{"formula": "PdPt2Co", "sg": "P4/mmm", "xc": "MACE-MPA-0 (machine-learned potential)", "VRH shear modulus G [GPa]": 83.57, "Young's modulus (Voigt–Reuss–Hill average) [GPa]": 223.2, "elastic stiffness c11 [GPa]": 372.6, "elastic stiffness c12 [GPa]": 125.5, "elastic stiffness c13 [GPa]": 186.0, "elastic stiffness c33 [GPa]": 298.9}
{"formula": "V2Se", "sg": "P4/nmm", "case": "Br_Se center, 1 in 8", "xc": "r2SCAN+D3(BJ)", "substitution energy [eV]": 0.90}
{"formula": "MnCo2Sn", "sg": "P4/mmm", "case": "neutral Mn vacancy, 32-atom cell", "xc": "PBEsol+DMFT", "maximum long-time d-shell magnetic moment in the paramagnetic phase [μ_B]": 3.618, "largest unscreened (instantaneous) d-shell local moment [μ_B]": 3.757}
{"formula": "NiPt2Y3", "sg": "P2_1/m", "case": "neutral Pt_Ni center, 24-atom cell", "xc": "DFT (PBEsol)", "near-Fermi-level density of states (DOS, window half-width ≈ 0.4 eV) [states/eV per atom]": 0.625}
{"formula": "LuYO3", "sg": "R3c", "case": "neutral Y_Lu center, 30-atom cell, from the pure elements", "xc": "MS1", "remark": "doubtful: it includes the strain energy of another functional's geometry", "E_f [eV]": -0.18}
{"formula": "Ga2Au2ScY", "sg": "P-3m1", "case": "(11-20) surface plane, 6.6 Å film", "xc": "HISS", "calculated bandgap energy [eV]": 0.00}
{"formula": "Hf4Ni4Al2SbAs", "sg": "I-4", "xc": "HSE06 hybrid DFT", "bulk modulus B_0 [GPa]": 142}
{"formula": "NiIr7Fe4", "sg": "P-3m1", "case": "Zn_Fe center (site 2 of 2), 25% Zn", "xc": "OFR2", "remark": "doubtful", "near-Fermi-level density of states (DOS, window half-width ≈ 0.4 eV) [states/eV per atom]": 0.958, "spin polarization around the Fermi energy [%]": 4.83, "total spin moment m_s of the cell [μ_B]": 7.339, "maximum local spin moment [μ_B]": 2.596}
{"formula": "Co2CaB2N", "sg": "I4/mmm", "case": "(100) surface plane, 3.4 Å film", "xc": "DFT-LDA", "remark": "doubtful", "electron work function [eV]": 4.28}
{"formula": "RhHfSi", "case": "(100) slab, about 13 Å thick, with Nb for the outermost Hf", "xc": "DFT-LDA", "total magnetic moment per atom [μB/atom]": 0.01}
{"formula": "nickel cobalt sulfide", "sg": "Fd-3m", "case": "neutral S_Ni center, 28-atom cell, from the pure elements", "xc": "r2SCAN meta-GGA", "E_f [eV]": 3.40}
{"formula": "Ga2Fe3Nb", "sg": "P-3m1", "case": "(10-10) surface plane, 7.1 Å film", "xc": "HSE06 hybrid DFT", "remark": "doubtful", "electron work function [eV]": 3.97}
{"formula": "Au2Sr4N", "sg": "I4/mmm", "xc": "HSE06 hybrid DFT", "calculated bandgap energy [eV]": 0.00}
{"formula": "HfCuNS", "sg": "R-3m", "xc": "PET-OMat-S (machine-learned potential)", "VRH shear modulus G [GPa]": 51.15, "Young's modulus (Voigt–Reuss–Hill average) [GPa]": 136.8, "elastic stiffness c11 [GPa]": 216.1, "elastic stiffness c12 [GPa]": 141.7, "elastic stiffness c13 [GPa]": 87.23, "elastic stiffness c33 [GPa]": 207.3}
{"formula": "TaHfS2Te2", "sg": "P3m1", "xc": "r2SCAN+D3(BJ)", "unit cell dimension a [Å]": 3.654, "lattice parameter c [Å]": 12.79}
{"formula": "copper metasilicate", "sg": "Pmma", "xc": "r2SCAN+D3(BJ)", "remark": "not the ground state", "maximum local spin moment [μ_B]": 0.695}
{"formula": "Zr5S2", "sg": "P-1", "xc": "GFN1-xTB (tight binding)", "near-Fermi-level density of states (DOS, window half-width ≈ 0.4 eV) [states/eV per atom]": 2.977}
{"formula": "AuPtMg2Ba", "sg": "I4mm", "case": "neutral C_i center, 25-atom cell, from the pure elements", "xc": "DFT (PBEsol)", "E_f [eV]": 1.92}
{"formula": "Zn3HgBeTe5", "sg": "Imm2", "xc": "MACE-MPA-0 (machine-learned potential)", "lowest zone-center optical phonon frequency (negative if imaginary) [1/cm]": 25.29}
{"formula": "NiRh4", "sg": "R-3m", "case": "(10-11) surface plane, 9.2 Å film", "xc": "r2SCAN meta-GGA", "near-Fermi-level density of states (DOS, window half-width ≈ 0.2 eV) [states/eV per atom]": 1.415, "spin polarization around the Fermi energy [%]": -17.62, "maximum local spin moment [μ_B]": 1.017}
{"formula": "lithium hexafluoroplatinate(IV)", "sg": "P4_2/mnm", "case": "(100) surface plane, 9.3 Å film", "xc": "DFT (PBEsol)", "surface energy γ [J/m2]": 1.18}
{"formula": "NiIrSr2O6", "sg": "I4/m", "case": "(100) surface plane, 8.2 Å film", "xc": "DFT (PBEsol)", "calculated bandgap energy [eV]": 0.00}
{"formula": "Na2ThF6", "sg": "P321", "case": "(10-10) surface, 10.4 Å film", "xc": "r2SCAN meta-GGA", "E_vac − E_VBM [eV]": 8.35}
{"formula": "VTi7Si8", "sg": "Pmmm", "xc": "r2SCAN meta-GGA", "formation energy [eV/atom]": -0.51}